Simulation summary

Within HSE06, LiAlSiO4 (space group C2221) is found to have a calculated band-gap energy of 7.01 eV. Within r2SCAN, YHf2N2 (space group P-3m1) is found to have a magnetization M of 0.08 μB per atom. Within r2SCAN+U+rVV10, elpasolite Cs2KCrF6 is found to have a calculated band-gap energy of 4.23 eV. MnTiI2Cl2 (space group P2/m, No. 10) was studied in r2SCAN+U+rVV10, where its volume per atom equals 28.7 Å³/atom.